Calculated properties

Task: estimate the HSEsol result for CrCu₅ in #65 (remark: not the ground state).
Answer: net magnetic moment μ 0.7 Bohr magnetons per atom

Task: estimate the DFT-LDA result for TiAg2Sb in P4/mmm.
Answer: density of states within about 0.2 eV of the Fermi energy 0.633 states/eV per atom and average v_F 3.594 10⁵ m/s

Q: What does r2SCAN+D3(BJ)-ATM give for Sn₂SiS₃Se₃ in #156?
A: The wavenumber of the lowest-lying optical phonon at the Brillouin zone centre (negative if imaginary) is 18.19 cm⁻¹.

Q: What does HSE give for Cs₂ScAlTe₄ in #5 (+3% (001) biaxial strain)?
A: The calculated band gap is 2.9 eV.

Task: estimate the GGA-PBEsol result for Sc₂ZrN₃ in #71 ([010] axis strained by -1.5%, remaining dimensions unchanged).
Answer: density of states within about 0.2 eV of the Fermi energy 0.182 states/eV per atom, energy difference ΔE with respect to the unstrained lattice 4.202 meV per atom and σ_uniaxial (tensile > 0) -8.186 GPa

Q: What does DFT-LDA give for BaTiN₂ in #129?
A: The modulus of rigidity (Hill average) is 51.76 GPa, the E_VRH is 136.4 GPa, the c11 is 210.4 GPa, the c12 is 153.1 GPa and the c13 is 70.64 GPa.

Q: What does r²SCAN give for MgZn₂In₂Se₆ in #1 (+2% (100) biaxial strain) (remark: without LO-TO splitting)?
A: The highest optical phonon frequency at Γ is 306 cm⁻¹.

Task: estimate the r²SCAN result for Ti2Ru4NiAl3 in P4mm.
Answer: E_f -0.8 eV atom⁻¹

Task: estimate the BEEF-vdW result for tin nitride (Sn₃N₄) in #166.
Answer: wavenumber of the lowest-lying optical phonon at the Brillouin zone centre (negative if imaginary) -90.75 cm⁻¹

Task: estimate the PET-OMAD-S (machine-learned potential) result for BaAu₂SnS₂Se₂ in #5.
Answer: E_f -0.7 eV atom⁻¹

Task: estimate the optB88-vdW result for YZr₂N₃ in #139.
Answer: calculated band gap 0.0 eV

Task: estimate the GGA-PBEsol result for Ba₂ZnAsP in #46 (remark: doubtful).
Answer: one-third of the trace of the high-frequency dielectric tensor 10.63 and direction-averaged n(0) 3.260